According to optB88-vdW, Mg₆InSn (P4/mmm, No. 123) has a formation energy of -0.11 eV/atom.
At the r2SCAN+D3(BJ)-ATM level, Mg₂CdZnSeS₃ (Pm, No. 6) (remark: doubtful: it includes the strain energy of another functional's geometry) shows a formation energy of -1.25 eV/atom.
According to PBEsol+D3(BJ), BaAg₂AlS₄ (I222, No. 23) (remark: doubtful: it includes the strain energy of another functional's geometry) has a formation energy of -1.01 eV/atom.
At the hybrid DFT (HSE06) level, NaIrSSe (R3m, No. 160) shows a formation energy of -0.60 eV/atom.